First-principles data

Compound  Case  Functional  Remark  Result
hydroxylated monoclinic ZrO₂(1̄11), with 4.5 bridging OH per nm²  reaction O-H* + O-Zr(NEt2)3* → (O)2Zr(NEt2)2* + HNEt2 (later ligand exchange; following O-H* + Zr(NEt2)4 → O-Zr(NEt2)3* + HNEt2; the grafted Zr is bonded to two O of the surface), in-plane supercell area of 1.33 nm²  HSE06-D3(BJ)//r²SCAN+rVV10  not checked against measurements  reaction energy to the separated products, at the best site found 0.68 eV; ΔE to the adsorbed products (before desorption) 0.72 eV
dissociation of adsorbed H₂O into adsorbed OH and H on CH₂CHCH₂-precovered Ir(211) (1.8 CH₂CHCH₂ per nm²)  in-plane cell area 1.09 nm²  optB88-vdW//rev-vdW-DF2  not checked against measurements  reaction energy for separately adsorbed reactants and products -0.75 eV
surface reaction CH₃OH* → CH₂OH* + H* over Ru(0001) at a chd coverage of 1.9 per nm²  1.59 nm² cell, chd: 1,3-cyclohexadiene  optB88-vdW//rev-vdW-DF2  not checked against measurements  reaction energy for separately adsorbed reactants and products 0.07 eV
dissociation of adsorbed SiH₃CH₃ into adsorbed SiH₂CH₃ and H on the Br-covered, Si-terminated Mo₃Si(110) surface (7.4 Br nm⁻²)  in-plane cell area 1.35 nm²  r²SCAN+rVV10//rev-vdW-DF2  not checked against measurements  reaction energy for separately adsorbed reactants and products 0.18 eV
α-cristobalite SiO₂(101) surface with 4.9 single silanol groups/nm²  reaction O-AlBr2* + H2O → O-AlBr(OH)* + HBr (co-reactant's ligand exchange; following O-H* + AlBr3 → O-AlBr2* + HBr; the grafted Al is bonded to one O and one OH of the surface), in-plane supercell area of 1.63 nm²  HSE06-D3(BJ)//r²SCAN+rVV10 with a ωB97M-V cluster correction  not checked against measurements  overall reaction energy ΔE (isolated reactants → isolated products) 0.57 eV
reaction Al(CH3CH(CH2)CH3)2(Cp)* → Al(CH3CH(CH2)CH3)(Cp)* + CH3CH(CH2)CH3* on Al/Cu-terminated η2-CuAl(001) (axes b < c < a)  -  r²SCAN+rVV10//rev-vdW-DF2  this method puts whole depositions too far uphill; an adsorbate's ring lies on the surface, and has nearly left its metal  reaction energy for separately adsorbed reactants and products -0.16 eV
reaction TiCp2* + H* → Ti(Cp)* + CpH* on Si/Ti-terminated C54-TiSi2(131) (axes a < b < c)  -  RPBE//rev-vdW-DF2  this method puts whole depositions too far uphill; an adsorbate's ring lies on the surface, and has nearly left its metal  reaction energy for separately adsorbed reactants and products 0.41 eV
AlN(0001̄) covered with H  reaction AlCl3(g) + H* → AlCl2* + HCl(g) (exchange with a surface group; the molecule's Cl atom bonds to the surface group's H atom, and the rest of the molecule stays on the surface) at a surface N atom, H atop 3 of 4 outermost atoms, 1.00 nm² lateral cell  HSE06-D3(BJ)//r²SCAN+rVV10  not checked against measurements  overall reaction energy ΔE (isolated reactants → isolated products) -0.81 eV
reaction SiH3CH3* → SiH2CH3* + H* on Si-terminated tetragonal MoSi2(112) precovered with 3.6 (Cp) per nm²  in-plane cell area 1.65 nm²  rev-vdW-DF2  not checked against measurements; the layer rearranges into a higher form than its reference, and a lower one may exist; the search may have missed a lower arrangement of the layer  reaction energy for separately adsorbed reactants and products 0.00 eV
adsorbate-free rutile GeO₂(110)  etch step SF4(g) → F (on 1 Ge) + SF3 (on 1 O) (SF4 breaking its S-F bond), simulation cell of 1.07 nm²  HSE06-D3(BJ)//r²SCAN+rVV10  not checked against measurements; sensitive to the slab's thickness  energy of reaction (infinitely separated reactants to product) -1.61 eV
the reaction SiC(CH3)(CHC(CH3)(O))(O)* → acac* + Si* on Rh(100)  acac: acetylacetonate  r²SCAN+rVV10//rev-vdW-DF2  not checked against measurements  reaction energy for separately adsorbed reactants and products -1.48 eV
the reaction Ta(N(CH3)2)5(NH2)* + H* → Ta(N(CH3)2)4(NH2)* + HN(CH3)2* on N-terminated ε-TaN(10-11)  -  r²SCAN+rVV10//rev-vdW-DF2  this method puts whole depositions too far uphill  reaction energy for separately adsorbed reactants and products -1.64 eV
reaction HfCp2Cl2* → HfCpCl2* + (Cp)* on Hf/N-terminated HfN(100)  -  optB88-vdW//rev-vdW-DF2  this method puts whole depositions too far uphill  reaction energy for separately adsorbed reactants and products -1.53 eV
H loss from CH₃CH₂CH* to give CH₃CH₂C* and H* on the Si-terminated (210) facet of HfSi (axis convention b < c < a)  -  r²SCAN+rVV10//rev-vdW-DF2  not checked against measurements  reaction energy for separately adsorbed reactants and products 0.43 eV
amorphous Si₂N₂O surface with 1.7 NH₂/nm², 3.4 OH/nm² and 3.4 NH/nm²  etch step (*N)(*O)2SiF + HF(g) + NH3(g) → (*N)(*O)SiF2 + *OH + NH3(g) (HF breaking the Si-O back bond, with NH3 as the proton's relay), bond cleavage at the Si initially bound to F (1.59 Å), O (1.62 Å), O (1.62 Å) and N (1.70 Å), the broken bond being 1.62 Å long, 1.18 nm² cell  RPBE//r²SCAN+rVV10  not checked against measurements; its edge-sharing tetrahedra may be unusually reactive; one patch of a glass that a learned potential made; one site of one small amorphous model; the surface is metastable, as it has a lower form  overall reaction energy (isolated reactants to isolated products) 0.00 eV; reaction energy ΔEr (free reactants to adsorbed products, desorption excluded) -0.46 eV; energy required to desorb the volatile reaction product 0.46 eV
decomposition of adsorbed Ti(CH$_{2}$)(CH$_{3}$) to adsorbed Ti(CH$_{3}$) and adsorbed CH$_{2}$ on Si/Ti-terminated Ti$_{5}$Si$_{3}$(0001)  -  optB88-vdW//rev-vdW-DF2  this method puts whole depositions too far uphill; the program warned about an electronic state  reaction energy for separately adsorbed reactants and products -0.27 eV
H-terminated Si(111) (one H per surface Si atom)  etch step (*Si)3Si• + XeF2(g) → (*Si)3SiF + XeF(g) (the dangling bond taking F from XeF2), simulation cell of 1.15 nm²  rev-vdW-DF2//r²SCAN+rVV10  not checked against measurements; other bonds change too  overall reaction energy (isolated reactants to isolated products) -2.98 eV; energy required to desorb the volatile reaction product 2.61 eV
Ge(001)-(2×1) with all other surface sites capped by H  reaction I* + H* → HI(g) (recombinative desorption) at the two atoms of one dimer (Ge-I and Sn-H), A = 2.56 nm² per surface cell  RPBE//r²SCAN+rVV10  not checked against measurements  E_rxn to fully separated products 1.28 eV; ΔE(ads. products), pre-desorption reaction energy 1.25 eV; energy needed to release the adsorbed product into the gas phase 0.03 eV
dissociation of adsorbed Ir(CO) into adsorbed Ir and adsorbed CO on Al/Ir-terminated IrAl(110) precovered with 6.8 Al(CH₃)/nm²  in-plane cell area 1.02 nm²  rev-vdW-DF2  this method puts whole depositions too far uphill; the layer rearranges into a higher form than its reference, and a lower one may exist  reaction energy for separately adsorbed reactants and products 1.98 eV
OSG (SiCOH) with one methyl group per three Si atoms (modeled as Si₃₀C₁₀O₅₅H₃₀)  reaction Si-O + H2S → Si-SH + H-O of one molecule with one Si-O bond, mean of representative bonds, n = 3  r²SCAN+rVV10  this method missed its lab check on reaction energies; the glass is a bond-switching model; at some sites the attacked bond doesn't fully break  reaction energy relative to the gas-phase molecule and the pristine glass (negative = exothermic) 1.32 eV
elementary step SiClF₃* → SiClF₂* + F* on the Si-terminated ZrSi₂(021) surface, axes c < a < b  -  rev-vdW-DF2  not checked against measurements  reaction energy for separately adsorbed reactants and products -0.89 eV
reaction Al(CH3)3* → Al(CH3)2* + CH3* on Al-terminated RuAl(100) precovered with 3.1 (Cp) per nm²  in-plane cell area 1.61 nm²  rev-vdW-DF2  this method puts whole depositions too far uphill; an adsorbed state may be short-lived  reaction energy for separately adsorbed reactants and products 0.14 eV
the reaction MoH2Cp2* → MoH2(cyclo[CCHCHCHCH])(Cp)* + H* on Mo(110)  -  rev-vdW-DF2  this method puts whole depositions too far uphill; an adsorbate's ring lies on the surface, and has nearly left its metal  reaction energy for separately adsorbed reactants and products -0.73 eV
H atom transfer from adsorbed CHCHCH to the Si-terminated Mo₅Si₃(110) surface, leaving CHCHC*  -  r²SCAN+rVV10//rev-vdW-DF2  not checked against measurements  reaction energy for separately adsorbed reactants and products 0.18 eV
reaction Ni(CH2CHCH2)(Cp)* → Ni(CH2CHCH2)* + (Cp)* on Al-terminated NiAl(100)  -  RPBE//rev-vdW-DF2  this method puts whole depositions too far uphill  reaction energy for separately adsorbed reactants and products -1.40 eV
five-coordinate site of GaF₃(011̄2)  ligand transfer F* + SiCl(CH3)3 → Cl* + SiF(CH3)3, which hands Cl to a top Ga atom (originally bonded to 5 F), surface area of 2.01 nm² per cell  rev-vdW-DF2//r²SCAN+rVV10  not checked against measurements; the ligand ends on another atom  overall reaction energy, separated reactants to separated products -0.60 eV; energy of the desorbed gaseous product relative to its adsorbed state 0.65 eV
amorphous Si₃N₄ with surface concentrations [F] = 4.3 nm⁻² and [NH] = 4.3 nm⁻²  etch step (*N)3SiF + Cl(g) → (*N)2SiClF + *N• (Cl• breaking the Si-N back bond, from the Si side), initial-state d(Si–F) = 1.58 Å, d(Si–N) = 1.73, 1.77, 1.80 Å, broken bond 1.80 Å, 1.16 nm² surface cell  HSE06-D3(BJ)//r²SCAN+rVV10  not checked against measurements; its edge-sharing tetrahedra may be unusually reactive; one patch of a glass that a learned potential made; one site of one small amorphous model; the surface is metastable, as it has a lower form; without the halogen atom's spin-orbit coupling  energy of reaction (infinitely separated reactants to product) -1.22 eV
reaction CH3C(CH2)CH2* → tmm* + H* on Al-terminated Ni2Al3(10-11)  tmm: trimethylenemethane  rev-vdW-DF2  not checked against measurements  reaction energy for separately adsorbed reactants and products -0.52 eV
surface scission of the Co–CH₃CH(CH₃)NC(CH₃)NC(CH₃)CH₃ bond, Co(CH₃CH(CH₃)NC(CH₃)NC(CH₃)CH₃)* → Co* + CH₃CH(CH₃)NC(CH₃)NC(CH₃)CH₃*, on CoSi(100) with mixed Co/Si termination  -  optB88-vdW//rev-vdW-DF2  this method puts whole depositions too far uphill  reaction energy for separately adsorbed reactants and products 0.48 eV
the reaction SiFI3* → SiI3* + F* on Co/Si-terminated CoSi2(110)  -  optB88-vdW//rev-vdW-DF2  not checked against measurements  reaction energy for separately adsorbed reactants and products -0.84 eV
reaction CuCl* + Al* → AlCl* + Cu* on Al/Cu-terminated θ-CuAl2(101)  -  RPBE//rev-vdW-DF2  this method puts whole depositions too far uphill  reaction energy for separately adsorbed reactants and products -0.36 eV
Ti(0001) + 3.4 Br nm⁻² (terrace)  etch step *TiBr2 + *Br → TiBr3(g) (the Ti is an adatom, and takes Br from the terrace), surface area of 1.19 nm² per cell  rev-vdW-DF2//r²SCAN+rVV10  not checked against measurements; its electronic state is in doubt; r2SCAN+rVV10's magnetism here may be an artefact  reaction energy with the adsorbed products as the final state 0.07 eV